Simulation summary

Task: estimate the DFT-LDA result for the (10-10) face of ordered Sn<sub>0.5</sub>Ge<sub>0.5</sub> in #186 (3.7 Å film, hydrogen-capped).
Answer: surface formation energy with respect to the bulk and H<sub>2</sub> molecules 0.311 J/m^2

Q: What does GGA-PBEsol give for a (001) surface slab of nickel monosilicide (NiSi) (about 14 Å thick, with Co for the outermost Ni)?
A: The average distance from each atom to its closest neighbor is 2.251 Å, the height difference Δz between the highest and lowest atoms is 12.16 Å and the distance from a substituted site to the nearest host atom in the film is 2.211 Å.